Q: What does r2SCAN give for an oxygen vacancy adjacent to aluminum at the gallium position (V_{O}–Al_{Ga}) in monoclinic Ga₂O₃ (with the Ga site 6-coordinated by O (⟨d⟩ = 2.00 Å) and the O site 4-coordinated by Ga (⟨d⟩ = 2.01 Å), net spin moment 0 μ_B at q = +2, 1 μ_B at q = +1, q = +1 metastable) (remark: one charge is never the lowest (negative U); it has rearranged away from the named sites; the pair isn't bound at some charges; the host also self-traps holes; such barriers missed their lab check, and real ones can be far lower)?
A: The classical hole capture barrier at charge +1 from the configuration coordinate diagram is 0.78 eV.

Task: estimate the transition-state theory on HSE06//r2SCAN+rVV10 with r2SCAN+rVV10's prefactor result for an isolated Mn adatom on clean wurtzite ZnO(10-10) (remark: the same calculation in r2SCAN+rVV10 missed its lab check on barriers; the adatom is metastable, as it's lower once it enters or rearranges the surface; only a scale, as the barrier is under 3 kT).
Answer: adatom hop rate per path along the easy diffusion direction at 100 °C 3.6e+11 s⁻¹, adatom hop rate per path along the easy diffusion direction at 250 °C 7.2e+11 s⁻¹ and adatom hop rate per path along the easy diffusion direction at 400 °C 1.1e+12 s⁻¹

Task: estimate the r2SCAN result for an O atom (bonded to 3 In and 1 Zn; 2.83 Å from the defect) at an O vacancy with one H 2.8 Å away (charge -1; as H on metal; the missing O was bonded to 3 In; the metals nearest to the vacant site are In at 1.5 Å, In at 1.9 Å, In at 2.3 Å, In at 2.8 Å and In at 3.4 Å) in amorphous In-Zn oxide (In:Zn = 5:1) (remark: such values missed their lab check; a learned potential made the glass; metals trap two of the electrons, and in HSE06 such forms are almost never as stable as charge +1).
Answer: ¹⁷O quadrupole coupling constant (C_Q) -2.20 MHz and quadrupolar asymmetry 0.85

Q: What does HSE06 on r2SCAN geometries give for an In atom (with a share of the trapped electrons; neighbours O at 2.15, 2.17, 2.18, 2.22 and 2.38 Å; nearest metal In at 3.16 Å; 1.99 Å from the defect) at an O vacancy holding one H (charge -1; as H on metal; the missing O was bonded to 3 In and 1 Zn; nearest metals In at 2.0 Å, In at 2.0 Å, Zn at 2.3 Å, In at 2.7 Å and Zn at 3.2 Å) in amorphous InGaZnO_x (In/Ga/Zn molar ratio 4/2/3) (remark: such values missed their lab check, which had only other elements; a learned potential made the glass; it may ionize in a larger cell; metals trap two of the electrons, and in HSE06 such forms are almost never as stable as charge +1)?
A: The quadrupole coupling constant C_Q of ¹¹⁵In is 180 MHz and the quadrupolar asymmetry is 0.40.

Task: estimate the RPBE//rev-vdW-DF2 result for the SiBr₃Cl* → SiBr₃* + Cl* elementary reaction on Si-terminated ZrSi₂ ((021) facet, axes c < a < b) (remark: not checked against measurements).
Answer: ΔrE for separately adsorbed species -1.26 eV

Task: estimate the PBEsol result for Zn/Hf co-substituted AlN in the layered hexagonal phase, kept flat, with cation-site fractions of 8.33% and 8.33%, respectively (Al₄₀Zn₄Hf₄N₄₈ SQS supercell, one configuration, coherent with wurtzite (0001) at +3% biaxial strain) (remark: not checked against measurements).
Answer: a lattice parameter 3.264 Å and c lattice parameter 4.366 Å

Q: What does ωB97M-V/SMD//B3LYP-D4 give for the first transition state in the aqueous cleavage of the Ge-O bond of Ge(OH)3-OGe(OH)3 (a cluster model of GeO2) by oxalic acid (3 further explicit waters, etchant at 1 mol/L, associative path; at this point: Ge-O forms)?
A: The Wiberg bond index (WBI) for the Ge-O bond to the departing group is 0.72, the partial charge on the central Ge from IAO population analysis is 1.75 e, the partial charge on the leaving oxygen from intrinsic atomic orbital analysis is -0.93 e and the Ge-O Wiberg bond order (forming bond) is 0.16.

Task: estimate the r2SCAN with HSE06 band edges result for Bi on As's site in luzonite Ga3AlAs4 (P-43m) (an ordered alloy).
Answer: sole stable charge state 0.00 e

Q: What does HSE06 on r2SCAN geometries give for a Ga atom (bonded to 4 O at 1.81 to 1.87 Å) (the lower in coupling of 2 such) in amorphous InGaZnO_x (In/Ga/Zn molar ratio 1/4/1) (no defects, quench #5) (remark: such values missed their lab check; a learned potential made the glass)?
A: The ⁷¹Ga quadrupole coupling constant (C_Q) is -20.6 MHz.

Task: estimate the r2SCAN+rVV10 result for the reaction C2H5* + H* → C2H6(g) (recombinative desorption) at two top atoms that face each other across a trough (In-C2H5 and Sb-H) on otherwise uncovered (110) surface of InSb (1.80 nm² supercell) (remark: not checked against measurements).
Answer: reaction energy to the separated products -1.05 eV, reaction energy to the adsorbed products, before desorption -1.32 eV and energy cost of desorbing the gaseous product from the surface 0.26 eV

Task: estimate the DD-r2SCAN + one-dimensional multiphonon theory with HSE06 coupling result for a tantalum interstitial defect (Taᵢ) in wurtzite GaN (net magnetization 1 μB (q = +4), 0 μB (q = +3), metastable geometry for q = +3) (remark: the same atoms are lower as another defect; an unsure charge correction; other routes probably dominate; such values missed their lab check badly, and real capture can be far faster).
Answer: direct multiphonon electron capture cross-section at room temperature, charge state +4 5.3e-20 cm²

Task: estimate the RPBE//r2SCAN+rVV10 result for the etch step PF3(g) → F (on 1 Ga) + PF2 (on 1 As) (PF3 breaking its P-F bond) on unpassivated GaAs(110) surface (cell area 1.35 nm²) (remark: not checked against measurements).
Answer: activation energy from the adsorbed state 0.78 eV, transition-state energy relative to the separated reactants 0.94 eV, Ea (reverse) 0.44 eV and overall energy barrier (largest rise from any state to a later one) 0.94 eV

Q: What does optB88-vdW//rev-vdW-DF2 give for the reaction IrCp(CO)* → Ir(CO)* + (Cp)* on Ir(100) (remark: this method puts whole depositions too far uphill; an adsorbate's ring lies on the surface, and has nearly left its metal)?
A: The ΔrE for separately adsorbed species is -0.46 eV.

Task: estimate the r2SCAN+rVV10 result for the etch step (*N)2(*NH)Si(NH2) + HF(g) → (*N)(*NH)SiF(NH2) + *NH (HF breaking the Si-N back bond (to *N), with a neighbouring group of the surface as the proton's relay) on amorphous Si₃N₄ slab bearing 4.3 NH₂ and 4.3 NH per square nanometer of surface (reaction site: Si, initial bonds to N: 1.71, 1.71, 1.81 and 1.85 Å, bond broken: 1.85 Å, cell area: 1.16 nm²) (remark: its edge-sharing tetrahedra may be unusually reactive; one patch of a glass that a learned potential made; one site of one small amorphous model; the surface is metastable, as it has a lower form).
Answer: outward dipole moment of the cell with the products adsorbed, relative to the unreacted surface -0.17 e Å

Task: estimate the r2SCAN result for interstitial nitrogen (Nᵢ) diffusion in θ-Al₂O₃ (path: the lowest for long-range travel along one line, charge -3) (remark: a rival form or path lies close; not checked against measurements).
Answer: migration volume ΔVm = ∂Em/∂P -4.4 Å^3, dE_m/dε for in-plane biaxial strain, (001) plane (ε > 0 in tension) 116 meV/% and strain derivative of the migration barrier for uniaxial stress along [100] (tensile strain positive) 146 meV/%

Q: What does transition-state theory on r2SCAN+rVV10 with RPBE's prefactor give for a lone Au ad-atom on Fe(100) (remark: this method missed its lab check on barriers; the prefactor is assumed, and may be tenfold off)?
A: The per-path rate constant for adatom exchange with a surface atom at 25 °C is 2.6e-05 s⁻¹, the per-path rate constant for adatom exchange with a surface atom at 100 °C is 0.061 s⁻¹, the per-path rate constant for adatom exchange with a surface atom at 250 °C is 420 s⁻¹ and the per-path rate constant for adatom exchange with a surface atom at 400 °C is 57000 s⁻¹.

Q: What does ωB97M-V/SMD//B3LYP-D4 give for the Hf(OH)₃-NHHf(OH)₃ + H2O reaction (aq, Hf–N cleavage, cluster model of oxidized Hf nitride surface) (hydrolysis in pure water, 3 additional explicit water molecules) (remark: this method missed its lab check; the change with temperature is unreliable; the metal has fewer neighbors than in many solids, so may react far more easily than its film; the metal may hold too few waters; ωB97M-V's barriers on metals are below measured ones; forms with a further bridge, which can be much lower, were left out)?
A: The Gibbs free energy barrier at 80 °C (largest rise from the reactants or any preceding minimum) is 70.7 kJ mol⁻¹, the log10 of the per-bond transition state theory rate in s⁻¹ at 80 °C in pure H2O is 2.4, the Gibbs free energy barrier at 160 °C (largest rise from the reactants or any preceding minimum) is 73.8 kJ mol⁻¹ and the log10 of the per-bond transition state theory rate in s⁻¹ at 160 °C in pure H2O is 4.1.

Task: estimate the r2SCAN result for N replacing O, plus added H, near the interface of an amorphous Al₂O₃ layer on amorphous InGa₃Zn₂O₈ (at a depth of 0.2 Å in amorphous InGa₃Zn₂O₈ from interface 1) (remark: one site in one model; a metastable level in HSE06; the glass itself may hold the carrier; the passivant doesn't stay bonded at the defect; includes a wider rearrangement of the stack; an unsure charge correction; its depth differs with its charge; the same calculation in HSE06 missed its lab check).
Answer: defect level (+6/+5) above EV of a-InGa₃Zn₂O₈ 0.26 eV

Task: estimate the LAK on r2SCAN geometries result for an O atom (bonded to 3 Ga; 2.37 Å from the defect) at an O vacancy with one H 4.1 Å away (charge +1; as H on metal; the missing O was bonded to 3 Ga; the metals nearest to the vacant site are Ga at 2.2 Å, Ga at 2.6 Å, Ga at 2.9 Å, Ga at 3.1 Å and Ga at 3.1 Å) in amorphous indium gallium oxide with an atomic In:Ga ratio of 1:5 (remark: such values missed their lab check; a learned potential made the glass).
Answer: ¹⁷O quadrupole coupling constant (C_Q) 4.70 MHz

Q: What does HSE06 give for tungsten at the hafnium position (W_{Hf}) in baddeleyite-type HfO₂ (remark: spin-orbit coupling matters here, and is left out; less sure for a partly filled d or f shell; a charge may not be stable; the host's gap may be too narrow)?
A: The E(4−/3−) - E_VBM is 5.65 eV and the E_CBM - E(4−/3−) is 0.07 eV.

Q: What does harmonic transition-state theory on r2SCAN+rVV10//rev-vdW-DF2 give for the reaction CuI* → Cu* + I* on Al-terminated θ-CuAl2(001) precovered with 19.2 H per nm² (1.46 nm² cell) (remark: the same calculation in rev-vdW-DF2 missed its lab check on clean surfaces' barriers; the layer rearranges into a higher form than its reference, and a lower one may exist; no saddle was found on the path)?
A: The log₁₀ of the forward rate constant kf (s⁻¹) at 200 °C is 5.8, the log₁₀ of the forward rate constant kf (s⁻¹) at 300 °C is 7.1, the log₁₀ of the forward rate constant kf (s⁻¹) at 400 °C is 8.0, the log10 of the site-normalized backward rate constant in s⁻¹ at unit coverages, 300 °C is 6.7 and the log10 of the reactive sticking coefficient at 300 °C, neglecting site blocking by the layer is 0.0.

Task: estimate the PBEsol result for a 6-atom Re cluster on monolayer 1T-HfS2 (lowest form found, unreacted with the surface) (remark: the same calculation in r2SCAN+rVV10 missed its lab check; a much lower form may have been missed; rests on an intact structure that is metastable against reacting with the surface; the flat form isn't level).
Answer: energy gain per atom on clustering of isolated adatoms (positive if clustering is favorable) 0.92 eV, ΔE per atom relative to bulk metal 2.70 eV, average binding energy per atom of the supported cluster, free-atom reference (positive = bound) 6.09 eV and fragmentation energy, N → 4 + 2 atoms, both fragments adsorbed 4.16 eV

Task: estimate the DD-r2SCAN result for fluorine at the oxygen position (F_{O}) in sinoite (Si₂N₂O) (spin magnetic moments of 0 and 1 μB in charge states +1 and 0, respectively) (remark: one charge is never the lowest (negative U)).
Answer: E(0/+) - E_VBM 5.27 eV and donor ionization energy (0/+) 2.78 eV

Task: estimate the binary-encounter-Bethe (BEB) theory on Hartree-Fock orbitals with an ωB97M-V threshold result for gaseous MoCl(NCMe)2 (name: bis(acetonitrile)chloromolybdenum) (remark: not checked against measurements).
Answer: ⟨σ_ion v⟩ for Maxwellian electrons at kT_e = 2 eV 5.2e-16 m³/s, ⟨σ_ion v⟩ for Maxwellian electrons at kT_e = 3 eV 3.8e-15 m³/s, ⟨σ_ion v⟩ for Maxwellian electrons at kT_e = 5 eV 2.4e-14 m³/s and ⟨σ_ion v⟩ for Maxwellian electrons at kT_e = 10 eV 1.3e-13 m³/s

Task: estimate the r2SCAN result for a potassium interstitial defect (Kᵢ) in cubic indium aluminum arsenide (InAl₃As₄) (P-43m) (alloy with an ordered atomic arrangement) (remark: this charge state isn't settled).
Answer: Bader charge of the K atom in charge state -1 0.64 e

Task: estimate the RPBE on r2SCAN geometries result for gallium at the carbon position (Ga_{C}) in hexagonal vanadium aluminum carbide (V₂AlC) (P6₃/mmc) (remark: not checked against measurements).
Answer: defect formation energy of dissolved Ga, carbon chemical potential from diamond, Ga from its bulk 5.29 eV

Q: What does ωB97M-V//ωB97X-D3(BJ) give for the gas-phase dissociation AsMe2(SiMe3) → AsMe(SiMe3) + CH3 (remark: not checked against measurements)?
A: The BDE(0 K) is 2.68 eV.

Task: estimate the r2SCAN ΔSCF on r2SCAN+rVV10 geometries result for an O atom (bonded to Si and Ti of the surface) of reacted SOCl2 (split into S (on Si and Ti), O (on Si and Ti) and 2 × Cl (on Ti)) on bare (001) surface of C54-TiSi₂ (surface coverage 0.64 nm⁻²) (remark: not checked against measurements; the thin slab distorts; the surface is metastable, as it has a lower form; other products may be lower).
Answer: ΔBE(O 1s) vs. O bonded to S in SOCl₂(g) (adsorbate-free surface work function Φ added) -5.61 eV, O 1s BE shift, initial-state part (adsorbate-free surface WF added, reference: O bonded to S in gas-phase SOCl₂) -2.37 eV and O 1s BE shift due to final-state effects, referenced to O bound to S in SOCl₂ vapor (WF of the adsorbate-free surface added to the BE) -3.24 eV

Task: estimate the harmonic transition-state theory on rev-vdW-DF2 result for Al(CH₃)₂Cl(a) → Al(CH₃)Cl(a) + CH₃(a) on Al-terminated Al₃Ti(110) with 3.6 adsorbed N(CH₃)₂ per nm² (supercell area of 1.4 nm²) (remark: this method missed its lab check on clean surfaces' barriers; an adsorbed state may be short-lived; the layer rearranges into a higher form than its reference, and a lower one may exist; no saddle, as the path falls straight to the products; may be too fast, as any rise to the separated fragments isn't counted).
Answer: log₁₀ of the forward rate constant kf (s⁻¹) at 200 °C 8.3, log₁₀ of the forward rate constant kf (s⁻¹) at 300 °C 8.6 and log₁₀ of the forward rate constant kf (s⁻¹) at 400 °C 8.9

Task: estimate the r2SCAN+rVV10 result for a Cl atom (bonded to 3 Mo of the surface) of reacted WCl5 (split into Cl4W (on Mo and O) and Cl (on Mo)) on Mo(110) with half a monolayer of O adsorbed at three-fold hollows in a (2×1) pattern (surface coverage 0.89 nm⁻²) (remark: other products may be lower).
Answer: closest Cl–Mo contact distance to the surface 2.48 Å, length of the longest bond from chlorine to surface molybdenum 2.61 Å and height along the surface normal, measured from the adsorbate-free slab's topmost heavy atom 0.8 Å

Q: What does DD-PBE0 on HSE06 geometries give for a hydrogen interstitial defect adjacent to vanadium at the silicon position in 4H-SiC (4H polytype, charge +1, spin 1/2, on the quasi-cubic site of Si, about C1 symmetry, nucleus: C with 3 Si at 1.87 to 1.91 Å and 1 V at 1.89 Å, 1.89 Å from the atom with the most spin)?
A: The isotropic ¹³C hyperfine coupling constant is -14.1 MHz, the dipolar ¹³C hyperfine coupling constant T (A∥ = a_iso + 2T) is -1.40 MHz and the net spin within the atom's Voronoi cell is -0.034 electrons.

Q: What does r2SCAN give for Pd_i in amorphous Ni₅₅W₄₅ (largest interstitial voids as initial sites, relaxed, arithmetic mean over sites) (remark: not checked against measurements; a learned potential made the glass)?
A: The dissolution energy relative to bulk Pd is 0.08 eV.